{"formula": "overall reaction RuO4 (g) + 4SiH4 (g) → Ru (s) + 4SiH3OH (g)", "xc": "CCSD(T) with measured sublimation enthalpies", "reaction enthalpy at 298 K [eV]": -10.84}
{"formula": "reaction 5/3 AlH3(N(CH3)3)(g) + MoCl5(g) → Mo(s) + 5/3 AlCl3(g) + 5/3 N(CH3)3(g) + 5/2 H2(g)", "xc": "CCSD(T) with measured sublimation enthalpies", "reaction enthalpy at 298 K [eV]": -6.04}
{"formula": "reaction Rh(acac)(CO)2(g) + 19/4 O2(g) → Rh(s) + 3 CO2(g) + 4 CO(g) + 7/2 H2O(g)", "case": "acac: acetylacetonate", "xc": "ωB97M-V with measured sublimation enthalpies", "remark": "this method missed its lab check", "reaction enthalpy at 298 K [eV]": -18.73}
{"formula": "overall reaction IrF6 (g) + 3H2 (g) → Ir (s) + 6HF (g)", "xc": "ωB97M(2) with measured sublimation enthalpies", "remark": "the same calculation in ωB97M-V missed its lab check", "reaction enthalpy at 298 K [eV]": -7.06}